Computed values

The (10-10) surface of CaC6 [R-3m] (6.2 Å film) was studied in r2SCAN meta-GGA, where its work function equals 3.2 eV.
lithium tetraiodogallate [I4̄, no. 82] was studied in HSE06 hybrid DFT, where its calculated widest gap near the Fermi level equals 3.722 eV and its calculated gap between filled and empty levels equals 3.722 eV.
Within DFT-LDA, a (010) slab of BiIn₃S₆ [P2₁/m, no. 11] (7.7 Å film) (remark: doubtful: it includes the strain energy of another functional's geometry) is found to have a surface energy of 0.5 J/m2.
A neutral Sb-on-P antisite (site 4 of 4) in Ga5P4Sb [Cm] (30-atom cell) was studied in ωB97X, where its calculated widest gap near the Fermi level equals 5.035 eV and its calculated gap between filled and empty levels equals 5.035 eV.
The point defect Br_Se (site 1 of 4) in HfSeTe [P3m1, no. 156] (1 in 16) was studied in r2SCAN+D3(BJ), where its lattice constant a equals 3.854 Å, its lattice constant c equals 26.10 Å, its mean distance from the doped site to its 3 nearest neighbours equals 2.831 Å and its change in volume per atom equals 0.081 %.
Within DFT (PBEsol), a (10-10) film of PrCd2 (about 9 Å thick, with In for the outermost Cd) is found to have a work function of 4.5 eV.
Within r2SCAN meta-GGA, the point defect Si_Cu× in Rh₂CuSi [P4/mmm, no. 123] (32-atom cell) is found to have a mean outward shift of the defect site's first shell of neighbours of -0.021 Å and a largest shift of a host atom of 0.139 Å.
Within r2SCAN meta-GGA, Yb2PdPt5 [I4/mmm] is found to have a bulk modulus of 173 GPa.